DFT results

At the DFT-PBEsol level, NaSn5 [P-421m] shows a density of states within about 0.4 eV of the Fermi level of 0.252 states/eV per atom.